Computed values

Q: What does r2SCAN+D3(BJ) give for monoclinic HfSTe5Zr2 (Cm, No. 8) (-0.5% biaxial strain in the (001) plane)?
A: The lattice constant a is 14.95 angstrom, the b lattice parameter is 3.890 angstrom, the lattice constant c is 9.614 angstrom, the density is 6.435 g cm⁻³, the mean nearest-neighbor separation is 2.768 angstrom and the shortest Te–X distance (X in the first shell) is 2.865 angstrom.

Q: What does DFT-HSE06 give for orthorhombic Ge3Y (Cmcm, No. 63) (at 2 GPa)?
A: The theoretical energy band gap is 0.00 eV.

Task: estimate the SevenNet-l3i5 (machine-learned potential) result for AgPtCuAl5 (P4mm) (-0.75% uniaxial strain along [001]).
Answer: average volume per atom 15.3 Å3/atom

Q: What does DFT-r2SCAN give for monoclinic Cd2O8Ru3 (C2/m, No. 12) (remark: doubtful)?
A: The formation energy is -1.14 eV/atom.

Q: What does DFT-r2SCAN give for trigonal Ba3MgO8Rh2 (P-3m1, No. 164)?
A: The density is 5.935 g cm⁻³, the mean nearest-neighbor separation is 2.085 angstrom, the lattice constant a is 5.667 angstrom, the lattice constant c is 7.748 angstrom and the avg. NN distance at the Mg site (6 neighbors) is 2.087 angstrom.

Q: What does DFT-HSE06 give for cubic NbO12Rb4Ta3 (Im-3m, No. 229)?
A: The average volume per atom is 13.1 Å3/atom.

Q: What does DFT-r2SCAN give for tetragonal Ag3BiSe4 (I-42m, No. 121)?
A: The average volume per atom is 28.3 Å3/atom.

Q: What does DFT-PBEsol give for Ni2Au3CuSn6 (P-31c)?
A: The density of states N(E) averaged over approximately E_F ± 0.4 eV is 0.398 states/eV per atom and the energy difference ΔE with respect to the P-31m arrangement having 67% dissimilar-atom pairs is 0.721 meV atom⁻¹.

Q: What does HSE06+D3(BJ) give for triclinic C3S8 (P-1, No. 2)?
A: The theoretical energy band gap is 2.25 eV.

Q: What does BEEF-vdW give for tetragonal Al5Pt2Ti (I4/mmm, No. 139)?
A: The density of states N(E) averaged over approximately E_F ± 0.2 eV is 0.314 states/eV per atom.

Task: estimate the CAM-B3LYP result for monoclinic PdPt5S12 (C2/m, No. 12) (+1.6% uniaxial strain along [100]).
Answer: theoretical lowest direct band-gap energy E_dir 3.696 eV

Task: estimate the PBEsol+SOC result for hexagonal Al2Cu3La (P6/mmm, No. 191) (on the lattice of LaAg3Al2).
Answer: density of states N(E) averaged over approximately E_F ± 0.2 eV 0.571 states/eV per atom

Q: What does TM give for cubic CuPt2Zn (Fm-3m, No. 225)?
A: The formation energy is -0.37 eV/atom.

Task: estimate the DFT-r2SCAN result for MoW5Ir4Ni2 (Cm) (+2.4% biaxial strain in the (001) plane).
Answer: average volume per atom 14.8 Å3/atom

Task: estimate the TASK result for Ba3CaS4 (P4/mmm).
Answer: theoretical energy band gap 3.57 eV

Q: What does DFT-PBEsol give for monoclinic BrCdClFK (Pm, No. 6) (Pm order with 43% unlike pairs)?
A: The energy difference ΔE with respect to the Pm arrangement having 57% dissimilar-atom pairs is 1.176 meV atom⁻¹.

Task: estimate the PBEsol+DMFT result for orthorhombic NiO4V (Imma, No. 74) (+2.4% biaxial strain in the (001) plane, other dimensions held).
Answer: largest screened d-shell local moment in the paramagnetic phase 0.946 μ_B, highest instantaneous on-site magnetic moment of the d electrons 1.428 μ_B and quasiparticle mass renormalisation 3.990

Q: What does SevenNet-0 (machine-learned potential) give for tetragonal BaC6Ta4 (P4/mmm, No. 123) (remark: without LO-TO splitting)?
A: The maximum zone-center phonon frequency (no LO-TO splitting) is 583 cm-1.

Task: estimate the DFT-PBEsol result for tetragonal HfSn4Ti5 (P4/m, No. 83) (+0.75% biaxial strain in the (001) plane).
Answer: density of states N(E) averaged over approximately E_F ± 0.2 eV 0.919 states/eV per atom, energy relative to the unstrained structure 1.304 meV atom⁻¹ and mean in-plane stress (negative in compression) 1.651 GPa

Task: estimate the PET-OMat-S (machine-learned potential) result for orthorhombic NbPtSi3Ti (Amm2, No. 38).
Answer: formation energy -0.52 eV/atom

Task: estimate the r2SCAN+rVV10 result for Ag2CoI4 (P-42m) (spins parallel).
Answer: maximum site-projected spin moment 2.444 μ_B

Q: What does DFT-HSE06 give for cubic RhTi7 (Fm-3m, No. 225) (remark: doubtful: it includes the strain energy of another functional's geometry)?
A: The formation energy is -0.04 eV/atom.

Task: estimate the DFT-HSE06 result for D024 Pt3Ti (P63/mmc, No. 194).
Answer: theoretical energy band gap 0.00 eV

Task: estimate the DFT-PBEsol result for cubic BiHgNaSr (F-43m, No. 216) (-1.5% biaxial strain in the (001) plane) (remark: doubtful: the gap is so narrow that the bands may be inverted).
Answer: effective mass of electrons 0.18 m_e